Calculated properties

According to transition-state theory on r²SCAN+rVV10, trihydrido(trimethylamine)aluminium adsorbed on SiOCH, modeled as methylated amorphous SiO2 with 2.8 Si-CH3 and 1.4 OH per nm² (slab cell with a surface area of 1.45 nm²) (remark: not checked against measurements; one patch of a glass that a learned potential made; the slab may have a lower form) has an activation energy of non-dissociative desorption at 250 °C (Arrhenius) of 0.66 eV, a log10(ν_des / s⁻¹) for desorption of the intact molecule at 250 °C of 16.5, a lg(k_des/s⁻¹), molecular desorption, T = 150 °C of 8.6, a lg(k_des/s⁻¹), molecular desorption, T = 250 °C of 10.1, a lg(k_des/s⁻¹), molecular desorption, T = 350 °C of 11.1 and a lg(k_des/s⁻¹), molecular desorption, T = 450 °C of 11.8.